DFT results

- La$_4$CuGe$_8$ (Pmm2): DFT (r2SCAN) ε$_2$^inter(3 eV) 12, ε$_2$^inter(5 eV) 9.6